* Pt3Sn2Sb (space group Cmcm): r²SCAN bulk modulus B 143 GPa
* CrRh3 (space group Pmmn): r²SCAN ⟨V_Bader⟩(Cr) 9.6 Å³, ⟨V_Bader⟩(Rh) 14.8 Å³
* Y6P2Se3S (space group C2/m): r²SCAN R at λ = 450 nm 18 %, R at λ = 550 nm 10 %, R at λ = 633 nm 46 %, R at λ = 650 nm 52 %
* La2ZrPt3Si4 (space group P-4m2): r²SCAN (ρλ)_max (worst transport axis) 113 ×10⁻¹⁶ Ω m²